The band of the symmetric Hf-O stretch of OH bonded to Hf (mixed with the motion of the slab's own bonds; one mode per cell) at the reacting site before the step O-H* + O-Hf(OH)3* → (O)2Hf(OH)2* + H2O (earlier: HfCl4 binds at O-H and loses Cl as HCl, then H2O replaces the grafted group's Cl with OH, releasing HCl (three times)) on amorphous SiO₂ with 4.1 OH/nm² (cell area 1.5 nm²) was studied in r2SCAN+rVV10 (remark: such values missed their lab check in r2SCAN+rVV10; one small patch, and a learned potential made the glass; less sure, as it couples to atoms that were held), where its harmonic wavenumber equals 711 1/cm and its harmonic wavenumber after deuteration (H → D) equals 700 1/cm.